Computed values

We ran PBEsol on MoIr intermetallic [P4/mmm] and found that its elastic constant C13 is 239.8 GPa, its elastic constant C33 is 565.1 GPa, its elastic constant C44 is 243.5 GPa, its Poisson's ratio (Hill average) is 0.261, its longitudinal speed of sound in a polycrystal is 6.055 km/s and its transverse speed of sound in a polycrystal is 3.443 km/s.